DFT results

r²SCAN+U run on CoPt3O6 (Cmmm, No. 65) finished: magnetic moment = 0.00 μB/atom
r²SCAN+rVV10 run on BiSe2 (C2/m, No. 12) finished: magnetic moment = 0.00 μB/atom
r²SCAN run on Ti5Co (Cmcm, No. 63) finished: magnetic moment = 0.00 μB/atom
r²SCAN run on Ca(SH)2 (P-3m1, No. 164) finished: magnetic moment = 0.00 μB/atom
r²SCAN run on Sr2Ca2Sb2O (I4/mmm, No. 139) finished: magnetic moment = 0.00 μB/atom
r²SCAN run on ScNb2O6 (P4_2/mnm, No. 136) finished: magnetic moment = 0.00 μB/atom
r²SCAN run on TiMn6Al5 (Immm, No. 71) finished: magnetic moment = 0.92 μB/atom
r²SCAN run on Sr3Ni2Cu4P6 (Immm, No. 71) finished: magnetic moment = 0.00 μB/atom
r²SCAN run on Rb2GeTeO6 (Imma) finished: magnetic moment = 0.00 μB/atom
r²SCAN+U run on Na2MnO3 (C2/m, No. 12) finished: magnetic moment = 0.00 μB/atom
r²SCAN run on LuRuGe (P-62m) finished: magnetic moment = 0.00 μB/atom
r²SCAN run on Tl3PaF8 (Pm-3m, No. 221) finished: magnetic moment = 0.00 μB/atom